Task: estimate the r²SCAN result for W2Be (I4/mcm) (face: (3 1 0)).
Answer: surface energy of the lowest termination of (310) 3.42 J/m²